Computed values

We ran HSE06-D3(BJ)//r2SCAN+rVV10 on the reaction Mg* + 2 F* + 2 Htfac(g) → Mg vacancy + Mg(tfac)2(g) + 2 HF(g) (tfac = trifluoroacetylacetonate) at a top Mg atom (originally bonded to 5 F) on MgF$_{2}$(110) (1.58 nm² cell) (remark: r2SCAN+rVV10 missed its lab check on which materials etch) and found that its overall reaction energy, normalized per atom removed is 4.21 eV.
When one Sc atom on a free-standing octahedral (1T) TiS$_{2}$ monolayer missing one S atom from the upper face and a nearest S atom from the lower face is calculated with RPBE on r2SCAN+rVV10 geometries (remark: the same calculation in r2SCAN+rVV10 missed its lab check; the empty opening is metastable; at its deepest site the atom has taken the place of one Ti, which it pushed off), the adsorption energy at the most stable site, relative to the isolated atom (positive = bound) is 5.06 eV and the energy relative to an adatom on the pristine sheet at its deepest site is 0.49 eV.
When Ti on Hf's site next to interstitial H in HfZrO4 [Pc] (polar orthorhombic phase, Hf and Zr in alternate (001) planes, charge -3, C1 symmetry) is calculated with HSE06 at r2SCAN's lattice, the d(H–Zr) at the defect is 1.966 Å.
We ran r2SCAN ΔSCF on r2SCAN+rVV10 geometries on a Zr atom (in C9H17N2Zr; bonded to 2 N and 5 C, and to Ge of the surface) of the adsorbed product of the step ZrCp(NMe2)3 → Zr(C5H5)(NMe2)2* + NMe2* on bare Ge(100) in the p(2×2) buckled-dimer reconstruction (coverage 0.78 per nm²) (remark: not checked against measurements; the product may have lower forms; less sure, as electrons probably drifted into a level that the hole pulls down; less sure for a transition metal in a compound) and found that its Zr 3d5/2 CLS relative to gas-phase ZrCp(NMe2)3 reference (Zr bonded to 3 N and 5 C) is 0.10 eV and its final-state (screening) part of the Zr 3d5/2 shift (relative to Zr bonded to 3 N and 5 C in gaseous ZrCp(NMe2)3) is -2.05 eV.